Calculated properties

crystal  symmetry  system  theory  computed band gap [eV]
InSc2YN4  P2/m  -  PBEsol  0.69
Cu2MoCl6  R-3  +1.5% biaxial strain in the (0001) plane, other dimensions held  rev-vdW-DF2  0.00